Computed values

| Compound | Symmetry | System | Theory | Remark | Highest zone-center phonon [cm⁻¹] |
|---|---|---|---|---|---|
| rhombohedral Lu4O14PbSn3 | No. 166 | - | MACE-MPA-0 (machine-learned potential) | without LO-TO splitting | 721 |
| Hg8SSe7 | P3m1 | - | SevenNet-0 (machine-learned potential) | without LO-TO splitting | 220 |
| SnSi5 | P2/c | - | DFT-PBEsol | without LO-TO splitting | 489 |
| hexagonal OSc3 | No. 182 | - | DFT-PBEsol | without LO-TO splitting | 366 |
| tetragonal Al2Ga2InP5 | No. 119 | biaxial ε∥ = -4.5%, (001) plane | DFT-PBEsol | without LO-TO splitting | 482 |
| orthorhombic AgMoPt | No. 65 | - | EAM (force field) | doubtful: it relaxed to a cell whose proportions differ from the given one's by over 8%; without LO-TO splitting | 196 |
| rhombohedral C3H12GaN | No. 160 | under 6 GPa pressure | rVV10 | without LO-TO splitting | 3074 |
| tetragonal CdGaNi4Ti2 | No. 123 | constrained to the Ti2Ni4InGa lattice | DFT-r2SCAN | without LO-TO splitting | 265 |